Computed values

Calculations on Y_1 on W(100) with r2SCAN+rVV10 (remark: this method missed its lab check on barriers; the program warned about an electronic state; the slab's magnetism may be an artefact) yield a hopping diffusion barrier in the easiest direction of 0.718 eV and a hopping diffusion barrier in the second easiest direction of 1.053 eV. With r2SCAN+rVV10, we obtain for an isolated W atom on Rh(111) precovered with 1/4 monolayer of C (remark: not checked against measurements; the adatom is metastable, as it's lower once it enters or rearranges the surface; it may sink or react before it hops; the program warned about an electronic state; the slab's magnetism may be an artefact; the added element's arrangement is assumed) a hopping diffusion barrier in the easiest direction of 1.230 eV. Calculations on a single Co adatom on Cu(111) with Ni in a quarter of its top layer with DFT-PBEsol (remark: not checked against measurements; the added element's arrangement is assumed) yield a hopping diffusion barrier in the easiest direction of 0.412 eV. With r2SCAN+rVV10, we obtain for an isolated Ir adatom on 1 ML pseudomorphic Cu/Ir(111) (remark: not checked against measurements; it's partly embedded in the top layer; the added element's arrangement is assumed) a hopping diffusion barrier in the easiest direction of 0.667 eV. Calculations on a single Ti adatom on Mo(110) under 1.5% of biaxial tension with RPBE (remark: not checked against measurements) yield a hopping diffusion barrier in the easiest direction of 0.327 eV. With r2SCAN+rVV10, we obtain for an individual W adatom on Al(111) at +3% (tensile) in-plane biaxial strain (remark: not checked against measurements; functionals disagree on its spin) a hopping diffusion barrier in the easiest direction of 0.576 eV and a barrier for exchange with a surface atom of 0.222 eV. With DFT-PBEsol, we obtain for one molybdenum adatom on a 1×1 commensurate copper overlayer two atomic layers thick on Pt(111) (remark: not checked against measurements; the search for paths was incomplete; the adatom is metastable, as it's lower once it enters or rearranges the surface; it may sink or react before it hops; it's partly embedded in the top layer; functionals disagree on its spin; the added element's arrangement is assumed) a hopping diffusion barrier in the easiest direction of 0.241 eV and a barrier for exchange with a surface atom of 0.044 eV. Calculations on a single Ir adatom on Au(111) under 1.5% of biaxial tension with RPBE (remark: not checked against measurements; functionals disagree on its spin) yield a hopping diffusion barrier in the easiest direction of 0.130 eV and a barrier for exchange with a surface atom of 0.387 eV.